- Ba2OS (R-3m), (11-20) face, 8.3 Å film: PBEsol surface energy per unit area 0.5 J m⁻²
- thortveitite-type zinc pyrovanadate, (110) face, 10.1 Å film: PET-MAD-S 1.6 (machine-learned potential) surface energy per unit area 0.5 J m⁻²